Calculations on BaCa<sub>2</sub>As<sub>2</sub> (space group P-3m1, trigonal) (at the lattice parameters of BaCa<sub>2</sub>P<sub>2</sub>) with r2SCAN yield a calculated direct band gap of 1.746 eV.